First-principles data

compound & system & method & remark & result \\
\hline
a-InGaZnO (In:Ga:Zn = 3:2:1) & O atom (bonded to 2 Ga and 1 Zn; 3.27 Å from the defect) at an O vacancy (charge 0; the missing O was bonded to 2 In, 1 Ga and 1 Zn; nearest metals Zn at 1.7 Å, Ga at 1.7 Å, In at 2.6 Å, In at 3.0 Å and In at 3.7 Å) & r2SCAN & not checked against measurements; a learned potential made the glass; with the core hole its sign may differ & initial-state ΔBE(O 1s) vs. the O mean in the defect-free film 0.08 eV; initial-state contribution to the O 1s binding energy shift, referenced to the same atom with no defect present -0.08 eV \\
InGaZnO$_4$ (amorphous, quench rate = 3 K/ps) & O atom (bonded to 2 In, 1 Ga and 1 Zn; 3.96 Å from the defect) at an O vacancy holding one H (charge +1; as H on metal; the missing O was bonded to 3 In and 1 Zn; nearest metals Zn at 2.0 Å, In at 2.0 Å, In at 2.7 Å, In at 3.1 Å and Ga at 3.3 Å) & r2SCAN & not checked against measurements; a learned potential made the glass; without the cell's charged background, about 0.2 eV higher per unit of positive charge; with the core hole its sign may differ & initial-state ΔBE(O 1s) vs. the O mean in the defect-free film 0.24 eV; initial-state contribution to the O 1s binding energy shift, referenced to the same atom with no defect present -0.04 eV \\
a-InGaZnO (In:Ga:Zn = 2:1:1) & O atom (bonded to 2 In, 1 Ga and 1 Zn; 3.05 Å from the defect) at interstitial H (charge +1; as a hydroxyl; nearest metals Zn at 2.2 Å, Ga at 2.4 Å, Zn at 2.4 Å, In at 2.6 Å and In at 2.8 Å) & r2SCAN & not checked against measurements; a learned potential made the glass; without the cell's charged background, about 0.2 eV higher per unit of positive charge; with the core hole its sign may differ & initial-state ΔBE(O 1s) vs. the O mean in the defect-free film 0.21 eV; initial-state contribution to the O 1s binding energy shift, referenced to the same atom with no defect present 0.16 eV \\
amorphous In-Ga-Zn oxide (In:Ga:Zn = 4:1:1) & O atom (bonded to 4 In; 2.06 Å from the defect) at interstitial H (charge -1; as a hydroxyl; nearest metals Ga at 2.4 Å, In at 2.6 Å, In at 2.7 Å, In at 2.8 Å and In at 3.2 Å) & r2SCAN & not checked against measurements; a learned potential made the glass; metals trap two of the electrons, and in HSE06 such forms are almost never as stable as charge +1; includes a lasting rearrangement of the glass; without the cell's charged background, about 0.2 eV higher per unit of positive charge; with the core hole its sign may differ & initial-state ΔBE(O 1s) vs. the O mean in the defect-free film 0.77 eV; initial-state contribution to the O 1s binding energy shift, referenced to the same atom with no defect present 0.08 eV \\
a-InGaZnO (In:Ga:Zn = 5:1:6) & O atom (neighbours Ga at 1.88 Å (which has 4 O), Zn at 2.02 Å (4 O), In at 2.15 Å (6 O), Zn at 2.19 Å (5 O)), defect-free, quenched sample 2 & r2SCAN & not checked against measurements; a learned potential made the glass & initial-state ΔBE(O 1s) vs. the O mean in the defect-free film 0.07 eV \\
a-InGaZnO (In:Ga:Zn = 3:1:2) & O atom (bonded to 1 In and 3 Zn; 3.86 Å from the defect) at an O vacancy holding two H (charge +2; as one H on metal and a hydroxyl; the missing O was bonded to 2 In and 1 Ga; nearest metals Ga at 1.8 Å, In at 2.2 Å, In at 2.4 Å, Ga at 3.4 Å and Zn at 3.5 Å) & r2SCAN & not checked against measurements; a learned potential made the glass; without the cell's charged background, about 0.2 eV higher per unit of positive charge; with the core hole its sign may differ & initial-state ΔBE(O 1s) vs. the O mean in the defect-free film 0.38 eV; initial-state contribution to the O 1s binding energy shift, referenced to the same atom with no defect present 0.23 eV \\
a-InGaZnO (In:Ga:Zn = 1:2:1) & O atom (bonded to 2 In and 1 Ga; 3.80 Å from the defect) at an O vacancy holding one H (charge -1; as H on metal; the missing O was bonded to 1 In, 2 Ga and 1 Zn; nearest metals Ga at 1.8 Å, In at 2.0 Å, In at 2.2 Å, Zn at 2.5 Å and In at 3.2 Å) & r2SCAN & not checked against measurements; a learned potential made the glass; the structure isn't a minimum in HSE06; metals trap two of the electrons, and in HSE06 such forms are almost never as stable as charge +1; without the cell's charged background, about 0.2 eV higher per unit of positive charge; with the core hole its sign may differ & initial-state ΔBE(O 1s) vs. the O mean in the defect-free film -0.34 eV; initial-state contribution to the O 1s binding energy shift, referenced to the same atom with no defect present -0.05 eV \\
indium zinc oxide (amorphous, 1 In per 3 Zn) & O atom (bonded to 2 In and 1 Zn; to 2 In and 2 Zn without the defect; 2.58 Å from the defect) at an O vacancy holding two H (charge 0; as two H on metals; the missing O was bonded to 2 In and 2 Zn; nearest metals Zn at 1.9 Å, Zn at 2.3 Å, In at 2.4 Å, In at 2.6 Å and Zn at 2.7 Å) & r2SCAN & not checked against measurements; a learned potential made the glass; includes a lasting rearrangement of the glass; with the core hole its sign may differ & initial-state ΔBE(O 1s) vs. the O mean in the defect-free film -0.05 eV; initial-state contribution to the O 1s binding energy shift, referenced to the same atom with no defect present -0.14 eV \\
gallium zinc oxide (amorphous, 1 Ga per 2 Zn) & O atom (neighbours Ga at 1.81 Å (which has 4 O), Zn at 1.91 Å (4 O), Zn at 1.94 Å (4 O); 3.72 Å from the defect) at an O vacancy holding one H (charge +1; as H on metal; the missing O was bonded to 2 Ga and 1 Zn; nearest metals Ga at 1.7 Å, Zn at 2.9 Å, Ga at 3.0 Å, Zn at 3.4 Å and Zn at 3.4 Å) & r2SCAN & not checked against measurements; a learned potential made the glass; without the cell's charged background, about 0.2 eV higher per unit of positive charge; with the core hole its sign may differ & initial-state ΔBE(O 1s) vs. the O mean in the defect-free film 0.04 eV; initial-state contribution to the O 1s binding energy shift, referenced to the same atom with no defect present -1.00 eV \\
indium gallium oxide (amorphous, 1 In per 1 Ga) & O atom (bonded to 1 In and 3 Ga; 2.67 Å from the defect) at interstitial H (charge +1; as a hydroxyl; nearest metals Ga at 2.4 Å, Ga at 2.5 Å, In at 2.5 Å, In at 2.6 Å and Ga at 3.1 Å) & r2SCAN & not checked against measurements; a learned potential made the glass; without the cell's charged background, about 0.2 eV higher per unit of positive charge; with the core hole its sign may differ & initial-state ΔBE(O 1s) vs. the O mean in the defect-free film 0.28 eV; initial-state contribution to the O 1s binding energy shift, referenced to the same atom with no defect present 0.08 eV \\
amorphous In-Ga-Zn oxide (In:Ga:Zn = 4:2:3) & O atom (bonded to 1 In, 1 Ga and 1 Zn; 3.48 Å from the defect) at an O vacancy holding one H (charge +1; as H on metal; the missing O was bonded to 2 In and 2 Zn; nearest metals In at 2.0 Å, Zn at 2.2 Å, In at 2.3 Å, Zn at 2.6 Å and In at 3.4 Å) & r2SCAN & not checked against measurements; a learned potential made the glass; without the cell's charged background, about 0.2 eV higher per unit of positive charge; with the core hole its sign may differ & initial-state ΔBE(O 1s) vs. the O mean in the defect-free film -0.01 eV; initial-state contribution to the O 1s binding energy shift, referenced to the same atom with no defect present -0.04 eV \\
a-InGaZnO (In:Ga:Zn = 1:1:4) & O atom (bonded to 3 In and 1 Zn; 3.50 Å from the defect) at interstitial H (charge -1; as H on metal; nearest metals Zn at 1.7 Å, In at 2.0 Å, Zn at 2.4 Å, Zn at 3.1 Å and Ga at 3.3 Å) & r2SCAN & not checked against measurements; a learned potential made the glass; usually not the lowest form at this charge; without the cell's charged background, about 0.2 eV higher per unit of positive charge; with the core hole its sign may differ & initial-state ΔBE(O 1s) vs. the O mean in the defect-free film -0.31 eV; initial-state contribution to the O 1s binding energy shift, referenced to the same atom with no defect present -0.01 eV \\
amorphous In-Ga oxide (In:Ga = 3:1) & O atom (bonded to 3 In and 1 Ga; 3.57 Å from the defect) at an O vacancy (charge +2; the missing O was bonded to 3 In and 1 Ga; nearest metals Ga at 1.9 Å, In at 2.3 Å, In at 2.5 Å, In at 2.5 Å and In at 3.4 Å) & r2SCAN & not checked against measurements; a learned potential made the glass; includes a lasting rearrangement of the glass; without the cell's charged background, about 0.2 eV higher per unit of positive charge; with the core hole its sign may differ & initial-state ΔBE(O 1s) vs. the O mean in the defect-free film 0.58 eV; initial-state contribution to the O 1s binding energy shift, referenced to the same atom with no defect present -0.06 eV \\
indium zinc oxide (amorphous, 1 In per 1 Zn) & O atom (bonded to 1 In and 3 Zn; 3.36 Å from the defect) at an O vacancy holding two H (charge +2; as one H on metal and a hydroxyl; the missing O was bonded to 3 In and 1 Zn; nearest metals Zn at 1.9 Å, In at 2.2 Å, In at 2.2 Å, In at 2.7 Å and Zn at 3.3 Å) & r2SCAN & not checked against measurements; a learned potential made the glass; the structure isn't a minimum in HSE06; without the cell's charged background, about 0.2 eV higher per unit of positive charge; with the core hole its sign may differ & initial-state ΔBE(O 1s) vs. the O mean in the defect-free film 0.39 eV; initial-state contribution to the O 1s binding energy shift, referenced to the same atom with no defect present 0.22 eV \\
a-InGaZnO (In:Ga:Zn = 10:1:1) & O atom (of a hydroxyl; neighbours Zn at 2.06 Å (which has 4 O), In at 2.24 Å (6 O), In at 2.30 Å (6 O); H at 0.972 Å; 0.97 Å from the defect) at interstitial H (charge -1; as a hydroxyl; nearest metals Zn at 2.5 Å, In at 2.6 Å, In at 2.7 Å, In at 3.4 Å and In at 3.6 Å) & r2SCAN & not checked against measurements; a learned potential made the glass; it may ionize in a larger cell; metals trap two of the electrons, and in HSE06 such forms are almost never as stable as charge +1; includes a lasting rearrangement of the glass; without the cell's charged background, about 0.2 eV higher per unit of positive charge; with the core hole its sign may differ & initial-state ΔBE(O 1s) vs. the O mean in the defect-free film 1.30 eV; initial-state contribution to the O 1s binding energy shift, referenced to the same atom with no defect present 0.99 eV \\
a-InGaZnO (In:Ga:Zn = 1:3:6) & O atom (bonded to 2 Ga and 1 Zn; 2.90 Å from the defect) at an O vacancy holding one H (charge -1; as H on metal; the missing O was bonded to 1 In, 1 Ga and 1 Zn; nearest metals Ga at 2.1 Å, Zn at 2.3 Å, Zn at 3.1 Å, In at 3.4 Å and Zn at 3.5 Å) & r2SCAN & not checked against measurements; a learned potential made the glass; it may ionize in a larger cell; metals trap two of the electrons, and in HSE06 such forms are almost never as stable as charge +1; without the cell's charged background, about 0.2 eV higher per unit of positive charge; with the core hole its sign may differ & initial-state ΔBE(O 1s) vs. the O mean in the defect-free film -0.05 eV; initial-state contribution to the O 1s binding energy shift, referenced to the same atom with no defect present -0.12 eV \\
indium zinc oxide (amorphous, 1 In per 2 Zn) & O atom (bonded to 1 In and 3 Zn; 3.22 Å from the defect) at an O vacancy holding one H (charge +1; as H on metal; the missing O was bonded to 1 In and 2 Zn; nearest metals Zn at 1.9 Å, In at 2.0 Å, Zn at 2.0 Å, In at 3.2 Å and Zn at 3.3 Å) & r2SCAN & not checked against measurements; a learned potential made the glass; without the cell's charged background, about 0.2 eV higher per unit of positive charge; with the core hole its sign may differ & initial-state ΔBE(O 1s) vs. the O mean in the defect-free film 0.42 eV; initial-state contribution to the O 1s binding energy shift, referenced to the same atom with no defect present 0.11 eV \\
amorphous In-Zn oxide (In:Zn = 1:5) & O atom (bonded to 4 Zn; 3.44 Å from the defect) at interstitial H (charge -1; as H on metal; nearest metals Zn at 1.7 Å, Zn at 1.9 Å, Zn at 2.3 Å, Zn at 2.6 Å and Zn at 3.1 Å) & r2SCAN & not checked against measurements; a learned potential made the glass; usually not the lowest form at this charge; without the cell's charged background, about 0.2 eV higher per unit of positive charge; with the core hole its sign may differ & initial-state ΔBE(O 1s) vs. the O mean in the defect-free film 0.06 eV; initial-state contribution to the O 1s binding energy shift, referenced to the same atom with no defect present -0.05 eV \\
indium gallium oxide (amorphous, 1 In per 2 Ga) & O atom (bonded to 2 In and 1 Ga; 2.55 Å from the defect) at an O vacancy holding one H (charge -1; as H on metal; the missing O was bonded to 2 In and 2 Ga; nearest metals Ga at 1.9 Å, Ga at 2.4 Å, In at 2.5 Å, In at 2.6 Å and In at 2.7 Å) & r2SCAN & not checked against measurements; a learned potential made the glass; metals trap two of the electrons, and in HSE06 such forms are almost never as stable as charge +1; without the cell's charged background, about 0.2 eV higher per unit of positive charge; with the core hole its sign may differ & initial-state ΔBE(O 1s) vs. the O mean in the defect-free film -0.38 eV; initial-state contribution to the O 1s binding energy shift, referenced to the same atom with no defect present -0.04 eV \\
gallium zinc oxide (amorphous, 1 Ga per 1 Zn) & O atom (bonded to 3 Ga; 2.76 Å from the defect) at an O vacancy holding one H (charge +1; as H on metal; the missing O was bonded to 2 Ga and 1 Zn; nearest metals Zn at 1.9 Å, Ga at 2.1 Å, Ga at 2.2 Å, Ga at 3.2 Å and Zn at 3.2 Å) & r2SCAN & not checked against measurements; a learned potential made the glass; without the cell's charged background, about 0.2 eV higher per unit of positive charge; with the core hole its sign may differ & initial-state ΔBE(O 1s) vs. the O mean in the defect-free film 0.94 eV; initial-state contribution to the O 1s binding energy shift, referenced to the same atom with no defect present 0.07 eV \\